Formula, Space group, System, Functional, Result
TiNbCl₆, Fdd2, -, PBE, density ρ 2.98 g/cm^3; energy relative to competing phases 98 meV per atom; cohesion energy 4.03 eV atom⁻¹
ScPt₃, P6₃/mmc, -, PBE, density ρ 16.21 g/cm^3; energy relative to competing phases 34 meV per atom; cohesion energy 6.19 eV atom⁻¹; Fermi-level density of states 0.79 per eV per atom
PtTeCl, P2₁/c, no spin, r2SCAN+D4, density ρ 7.68 g/cm^3
ScMg₅Cu₃, C222, -, r2SCAN, density ρ 3.64 g/cm^3; energy relative to competing phases 26 meV per atom; cohesion energy 2.79 eV atom⁻¹; Fermi-level density of states 0.46 per eV per atom